Computed values

- LiF(100), ligand transfer F* + SiI(CH3)3 → I* + SiF(CH3)3, which hands I to a top Li atom (originally bonded to 5 F), 1.18 nm² cell: r2SCAN+rVV10 I-Li distance at the transition state (a bond that the reaction forms) 2.78 Å, Si-F distance at the transition state (a bond that the reaction forms) 1.89 Å, Si-I distance at the transition state (a bond that the reaction breaks) 2.86 Å, F-Li distance at the transition state (a bond that the reaction breaks) 2.43 Å, lower bound on the transition state's imaginary frequency 91 cm-1
- anatase TiO2 (I41/amd, tetragonal), Ni_Ti center, net spin 1 μB at charge -1 and 2 μB at charge -2: DD-r2SCAN (remark: from an extrapolated curve; such values missed their lab check) relaxation energy (charge -1, from the geometry of charge -2) 1.22 eV, Huang Rhys factor (charge -1, from the geometry of charge -2) 20
- bare Ir(111) surface, etch step CH3Cl(g) → CH3 (on 1 Ir) + Cl (on 3 Ir) (CH3Cl breaking its C-Cl bond), 1.02 nm² cell: r2SCAN+rVV10 (remark: not checked against measurements) adsorption energy before reaction (negative if bound) -0.68 eV, reaction energy (from the separated reactants to the product) -1.65 eV
- hydrogen-terminated silicon (110) with one Si-H bond per top-layer atom, etch step (*Si)(*SiH)SiI2 + HI(g) → (*Si)SiI3 + *SiH2 (HI breaking the Si-Si chain bond; once the site has reacted with 1 HI), 1.25 nm² cell: rev-vdW-DF2//r2SCAN+rVV10 (remark: not checked against measurements; other bonds change too) reaction energy (from the separated reactants to the product) -1.69 eV
- Ga-Zn-O in the amorphous phase (Ga:Zn at. ratio 5:1), Ga atom (bonded to 4 O at 1.80 to 1.89 Å) (the highest in coupling of 3 such), defect-free, quenched sample 5: HSE06 on r2SCAN geometries (remark: such values missed their lab check; a learned potential made the glass) quadrupole coupling C_Q of ⁷¹Ga -14.2 MHz
- Mo (Im-3m, cubic), cleavage through a sheet of V on Mo sites in the (100) plane, 2.52 V per nm² or 1 per 4 primitive cells of the plane, neutral cell, cut between atomic planes 1.58 Å apart: DFT-r2SCAN (remark: not checked against measurements; r2SCAN probably overstates the clean faces' magnetism) change in the rigid work of separation per V atom (from the pure crystal's) -0.44 eV, peak traction (in rigid separation) 43.2 GPa, relative change in the peak traction (from the pure crystal's) 0.8 %
- bare Pt(111) surface, reaction F* + SiMe3* → SiMe3F (ligand's removal by a reducing agent's fragment; following SiMe3F → SiMe3* + F*; the grafted Si is bonded to one Pt of the surface), 1.07 nm² cell: transition-state theory on RPBE//r2SCAN+rVV10 (remark: not checked against measurements; its electronic state is in doubt) log10 of the rate constant of crossing the barrier in s⁻¹ (100 °C) 7.0, log10 of the rate constant of crossing the barrier in s⁻¹ (200 °C) 8.3, log10 of the rate constant of crossing the barrier in s⁻¹ (300 °C) 9.2, log10 of the rate constant of crossing the barrier in s⁻¹ (400 °C) 9.8
- HfSiO4 (I41/amd), Ti on Hf's site next to a vacancy of O, charge -1, spin 1/2, about Cs symmetry, nucleus: O with 1 Si at 1.62 Å, 1 Hf at 2.09 Å and 1 Ti at 2.24 Å, 2.24 Å from the atom with the most spin, mean of 2 alike: DD-PBE0 on HSE06 geometries isotropic ¹⁷O hyperfine coupling a 1.62 MHz, axial ¹⁷O hyperfine coupling b (A∥ = a + 2b) -0.70 MHz, quadrupole coupling eQVzz/h of ¹⁷O -2.78 MHz, net spin on the atom (in its Voronoi cell) 0.002 electrons
- CuCl(110), ligand transfer Cl* + Al(CH3)3 → CH3* + AlCl(CH3)2, which hands CH3 to a top Cu atom (originally bonded to 3 Cl), 1.60 nm² cell: HSE06-D3(BJ)//r2SCAN+rVV10 (remark: not checked against measurements; the whole slab distorted, so it may not be the real surface) energy of the most strongly bound state found (relative to the separated reactants) -0.85 eV
- luzonite Ga3AlAs4, C_Ga center, an ordered alloy: r2SCAN with HSE06 band edges (remark: this method missed its lab check) transition level above valence band (+1/0) 1.06 eV, transition level below conduction band (+1/0) 0.61 eV, transition level above valence band (0/-1) 1.38 eV, transition level below conduction band (0/-1) 0.30 eV
- interstitial Si near the interface of Si4O5N2 on Si(001), 0.3 Å into the amorphous Si4O5N2 from interface 1, bonded to 1 N + 3 Si at charge +2, bonded to 1 O + 2 Si at charge -2, Fermi level at the VBM of Si, against Si: HISS (remark: one site in one model; not checked against measurements) formation energy (charge 0) 0.51 eV
- OsSi (Pm-3m, cubic), free-standing 3.09 nm thick (100) film, 21 atomic layers, both faces Si-terminated: PBEsol + non-self-consistent spin-orbit coupling on rescaled r2SCAN geometries (remark: functionals differ widely on its moments; run without spin, though it may be magnetic) density of states at the Fermi level 0.310 states/(eV atom)
- wurtzite-phase CdSe (P6_3mc) with an Ga concentration of 4.9×10²⁰ cm⁻³ (2.78% of the Cd sites), periodic array of neutral dopants, at the undoped r2SCAN+rVV10 lattice, no spin-orbit coupling: HSE06 on r2SCAN geometries (remark: this method missed its lab check) optical effective mass along c (undoped host with as many electrons in rigid bands) 0.294 m_e, optical effective mass perpendicular to c (undoped host with as many electrons in rigid bands) 0.326 m_e
- amorphous silicon oxycarbide with 9% C and no H (modelled as Si42C10O64), reaction Si-C + HCl → Si-Cl + H-C of one molecule with one Si-C bond, at one 1.88 Å bond picked for a low product, with the attacked Si bonded to 3 O and 1 C, and the leaving C to 4 Si at angles of 108°, 110° and 128° to the bond: rev-vdW-DF2 on r2SCAN+rVV10 geometries (remark: not checked against measurements; the glass is a bond-switching model) energy of the molecule beside the bond before it reacts (relative to the free gas and the empty glass) -0.43 eV
- non-crystalline Ga2O3, H atom (neighbours Ga at 1.54 Å (which has 3 O); nearest O at 2.86 and 2.87 Å) at an O vacancy holding one H (charge 0; as H on metal; the missing O was bonded to 3 Ga; nearest metals Ga at 1.6 Å, Ga at 1.8 Å, Ga at 2.3 Å, Ga at 3.3 Å and Ga at 3.7 Å): DFT-r2SCAN (remark: not checked against measurements; a learned potential made the glass; this form is never the stable one in HSE06) isotropic ¹H hyperfine coupling 101 MHz, principal ¹H hyperfine value (smallest in size) 98.0 MHz, principal ¹H hyperfine value (middle in size) 100 MHz, principal ¹H hyperfine value (largest in size) 105 MHz
- wurtzite GaN, As_N-Mn_Ga associate, in its lowest form at each charge: DFT-HSE06 (remark: not checked against measurements) transition level above the valence band top at a hydrostatic volume change of -1.5% (0/-1) 2.584 eV, transition level above the valence band top at a hydrostatic volume change of +1.5% (0/-1) 2.453 eV, transition level above the valence band top at -2% biaxial strain in the (001) plane (0/-1) 2.397 eV, transition level above the valence band top at +2% biaxial strain in the (001) plane (0/-1) 2.463 eV, transition level above the valence band top at -1% strain under uniaxial stress along [100] in the most favourable orientation (0/-1) 2.463 eV, transition level above the valence band top at +1% strain under uniaxial stress along [100] in the most favourable orientation (0/-1) 2.498 eV
- the reactant complex of the gas-phase protolysis Ta(NH2)2Br3 + NH3 → Ta(NH2)3Br2 + HBr, singlet: ωB97X-D3(BJ) Ta-Br distance (bond that the reaction breaks) 2.52 Å, Ta-Br Mayer bond order (bond that the reaction breaks) 0.97, H-N distance (bond that the reaction breaks) 1.02 Å, H-N Mayer bond order (bond that the reaction breaks) 0.96, Ta-N distance (bond that the reaction forms) 2.35 Å, Ta-N Mayer bond order (bond that the reaction forms) 0.43
- H2S/zb-ZnS(110) (one molecule per top-layer Zn, 1/3 dissociated into SH and H), band of the wag of SH2 bonded to Zn (mixed with the rock of SH2 bonded to Zn; the higher in wavenumber of 2 such; one mode per cell) at the reacting site before the step S-H* + SiMe3(NMe2) → S-SiMe3* + HNMe2, 1.2 nm² cell: DFT-PBEsol (remark: not checked against measurements) infrared intensity (per cell, field normal to the surface) 0.0 km/mol
- isolated Pd adatom at a close-packed step edge of Al(100): transition-state theory on r2SCAN+rVV10 (remark: this method missed its lab check on barriers) rate per path of hopping along the step's foot (25 °C) 55 s⁻¹, rate per path of hopping along the step's foot (100 °C) 8100 s⁻¹, rate per path of hopping along the step's foot (250 °C) 2.4e+06 s⁻¹, rate per path of hopping along the step's foot (400 °C) 5.7e+07 s⁻¹
- alpha-quartz GeO2, Y_Ge-Y_Ge associate, charge -1, spin 1/2, about C1 symmetry, nucleus: O with 2 Ge at 1.74 to 1.75 Å, 2.65 Å from the atom with the most spin: DFT-HSE06 (remark: this charge is never the stable one) principal ¹⁷O hyperfine value (smallest in size) 4.30 MHz, principal ¹⁷O hyperfine value (middle in size) 4.51 MHz, principal ¹⁷O hyperfine value (largest in size) -14.1 MHz, core-polarization part of the isotropic ¹⁷O hyperfine coupling 4.83 MHz
- amorphous InGaZnO4 with a low mass density of 5.53 g cm⁻³, O atom (neighbours In at 2.01 Å (which has 5 O), In at 2.08 Å (5 O), In at 2.59 Å (6 O)), defect-free, quenched sample 4, 1 eV broadening, energy scale calibrated to ZnO's measured peak: r2SCAN with half a core hole (remark: not checked against measurements; a learned potential made the glass) peak cross-section of the O K-edge absorption (1st of 4 peaks) 1.00 Mb, peak cross-section of the O K-edge absorption (2nd of 4 peaks) 0.69 Mb, peak cross-section of the O K-edge absorption (3rd of 4 peaks) 0.82 Mb, peak cross-section of the O K-edge absorption (4th of 4 peaks) 0.48 Mb
- fluorite CaF2, N_i center, in the lowest form on its migration path: DFT-HSE06 (remark: a rival form or path lies close; not checked against measurements) relaxation volume (charge -1, Fermi level at the valence band top) 14.2 Å³, relaxation volume (charge -1, Fermi level at the conduction band bottom) 2.0 Å³
- Ga-Zn-O in the amorphous phase (Ga:Zn at. ratio 1:5), O atom (bonded to 2 Ga and 1 Zn; 3.32 Å from the defect) at an O vacancy with one H 2.5 Å away (charge -1; as H on metal; the missing O was bonded to 1 Ga and 3 Zn; the metals nearest to the vacant site are Ga at 1.6 Å, Zn at 1.6 Å, Zn at 1.7 Å, Zn at 2.5 Å and Ga at 3.2 Å): DFT-r2SCAN (remark: not checked against measurements; a learned potential made the glass; metals trap two of the electrons, and in HSE06 such forms are almost never as stable as charge +1; without the cell's charged background, about 0.2 eV higher per unit of positive charge; with the core hole its sign may differ) initial-state O 1s binding-energy shift (relative to its element's mean in the defect-free film) -0.05 eV, initial-state O 1s binding-energy shift (relative to the same atom without the defect) -0.15 eV
- gas-phase protolysis MoCp2Cl2 + HCl → MoCpCl3 + CpH: transition-state theory with Eckart tunneling on PW6B95-D3(BJ)//ωB97X-D3(BJ) (remark: the same calculation in ωB97M-V missed its lab check on rates; part of the path wasn't followed, so the barrier may be higher; needs a change of spin, so may be far slower; another path, which needs no crossing of spins, may set the rate) log10 of the rate constant in cm³ molecule⁻¹ s⁻¹ (100 °C, triplet path, high-pressure limit) -31.7, log10 of the rate constant in cm³ molecule⁻¹ s⁻¹ (200 °C, triplet path, high-pressure limit) -27.7, log10 of the rate constant in cm³ molecule⁻¹ s⁻¹ (300 °C, triplet path, high-pressure limit) -25.1, log10 of the rate constant in cm³ molecule⁻¹ s⁻¹ (400 °C, triplet path, high-pressure limit) -23.2